Computed values

| Formula | Symmetry | Case | experimental value | Functional | Result |
|---|---|---|---|---|---|
| As$_4$S$_3$Te$_2$ | P2$_1$/m, no. 11 | - | - | r²SCAN+D4 | volume per atom 29.0 A^3/atom |
| CaFeO$_2$ | I4$_1$/amd, no. 141 | - | - | HSE06 | enthalpy of formation -2.26 eV atom⁻¹ |
| F$_6$LiMn$_2$ | C2, no. 5 | - | - | r²SCAN | enthalpy of formation -2.95 eV atom⁻¹ |
| B$_{16}$BaCa$_3$O$_{28}$ | Pm, no. 6 | - | - | r²SCAN | mass density 3.66 g/cm^3; E$_{hull}$ (compound itself excluded from the hull) 10 meV atom⁻¹; cohesive energy 6.69 eV atom⁻¹ |
| AsCsS$_2$ | R3m, no. 160 | - | - | HSE06 | calculated E$_{gap}$ 3.17 eV |
| Cs2CrVF6 | I4/mmm | - | - | r²SCAN+U | shear modulus 30 GPa; tensile modulus 75 GPa |
| BeGe$_2$Te | R3m, no. 160 | - | - | r²SCAN+rVV10 | volume per atom 22.7 A^3/atom |
| F$_6$FeMn | C2/c, no. 15 | - | - | r²SCAN+U | max. AM spin splitting 0.30 eV; mean altermagnetic spin-splitting energy ⟨ΔE⟩ 0.104 eV; energy of the lowest non-altermagnetic order relative to the lowest altermagnetic order 9.0 meV per magnetic atom |
| CoS$_4$Ti$_2$ | Fd$\bar{3}$m, no. 227 | - | - | GGA-PBEsol | mass density 4.04 g/cm^3; electronic DOS g(E$_F$) 0.68 per eV per atom |
| Al3BC | P63/mmc | - | - | r²SCAN | shear modulus 141.3 GPa; tensile modulus 324 GPa |
| Cu$_2$O$_7$P$_2$ | C2/m, no. 12 | - | - | GGA-PBEsol | net spin moment 0.00 Bohr magnetons per atom |
| BNaO$_2$ | I$\bar{4}$2d, no. 122 | - | BNaO2 (R-3c): formation enthalpy -977 kJ/mol (298 K) | r²SCAN | enthalpy of formation -2.36 eV atom⁻¹ |
| F$_2$H$_2$NP | P2$_1$/m, no. 11 | - | - | r²SCAN+D4 | calculated minimum direct band gap 5.39 eV |
| Mn$_2$Sc | Ama2, no. 40 | - | - | r²SCAN | shear modulus 59 GPa; tensile modulus 136 GPa |
| B$_3$Nb$_2$ | Cmcm, no. 63 | - | - | r²SCAN | bulk modulus 288 GPa |
| BaIrSi | P4/nmm | - | - | GGA-PBE | enthalpy of formation -0.74 eV atom⁻¹ |
| antifluorite Mg2Sn | Fm-3m | - | - | GGA-PBE | net spin moment 0.00 Bohr magnetons per atom |
| Fe$_4$Ni$_9$O$_{15}$ | P3, no. 143 | - | - | r²SCAN+U | volume per atom 9.7 A^3/atom |
| A15 V3Ga | Pm-3n | no spin | - | GGA-PBE | bulk modulus 170 GPa |
| F$_3$KPb | Cmcm, no. 63 | - | - | HSE06 | calculated minimum direct band gap 5.21 eV |
| CoF$_6$Rb$_3$ | C2/m, no. 12 | no spin | - | r²SCAN+U | volume per atom 17.4 A^3/atom |
| Br$_3$CsHg | P3$_1$21, no. 152 | - | - | r²SCAN+rVV10 | enthalpy of formation -1.19 eV atom⁻¹ |
| PbS$_4$SnTl$_2$ | P2$_1$, no. 4 | - | - | r²SCAN+rVV10 | net spin moment 0.00 Bohr magnetons per atom |
| Cr$_2$F$_6$K | Cm, no. 8 | - | - | PBE+U | enthalpy of formation -3.01 eV atom⁻¹ |